## C<sub>4</sub>H<sub>12</sub>F<sub>4</sub>O<sub>2</sub>Se<sub>2</sub>Sn<sub>2</sub> (P-1), external pressure of 1.5 GPa
r2SCAN+D3(BJ)-ATM results
V/N: 10.9 Å³ per atom

## CO<sub>2</sub> phase III, +1.5% (010) biaxial strain
HSE06+D3 results
longest C–neighbour distance in the first coordination sphere: 1.162 Å
strain perpendicular to the (010) plane: -1.126 %

## Fe<sub>5</sub>MnPt<sub>2</sub> (I4/mmm), fixed MnFe<sub>5</sub>Co<sub>2</sub> cell
LAK results
net magnetization: 2.29 μ_B/atom

## Al<sub>3</sub>B<sub>5</sub>N<sub>5</sub>Sb<sub>3</sub> (P3m1)
rev-vdW-DF2 results
mean density of states in a window of roughly ±0.4 eV centred on E<sub>F</sub>: 0.358 states/eV per atom

## SiO2 (P6222)
non-SCC DFTB (tight binding) results
relative energy E<sub>rel</sub> (reference: Fd-3m structure): -25.27 meV per atom

## NbSnZn<sub>2</sub> (P4/mmm)
PBEsol results
V/N: 16.6 Å³ per atom

## NbGe2O6 (P-31m)
r²SCAN results
remark: doubtful: a missing or small moment may come from starting with too little spin, or none
formation energy: -2.11 eV atom⁻¹

## Cd<sub>2</sub>CoC<sub>10</sub>N<sub>4</sub>O<sub>8</sub>H<sub>14</sub>Cl<sub>4</sub> (P-1)
r²SCAN results
formation energy: -0.68 eV atom⁻¹